With r²SCAN, we obtain for hexagonal Nb<sub>2</sub>FeSi<sub>3</sub> (space group P6<sub>3</sub>/mmc) a permittivity at 633 nm (ε1) of 12 and a permittivity at 633 nm (ε2) of 29.
With r²SCAN, we obtain for orthorhombic TaFeCoPt (space group Pmmm) a permittivity at 633 nm (ε1) of 17 and a permittivity at 633 nm (ε2) of 38.
With r²SCAN, we obtain for tetragonal Sc<sub>2</sub>GaSn<sub>3</sub> (space group I4<sub>1</sub>/amd) a permittivity at 633 nm (ε1) of -4.6 and a permittivity at 633 nm (ε2) of 22.
Calculations on tetragonal Sc<sub>5</sub>IrAg<sub>4</sub> (space group P4/mmm) with r²SCAN yield a permittivity at 633 nm (ε1) of -2.7 and a permittivity at 633 nm (ε2) of 7.0.